HSE12 gives the (110) facet of Mn2As2O7 [C2/m] (15.7 Å film) (remark: not the ground state) a conduction band minimum below the vacuum level of 3.6 eV.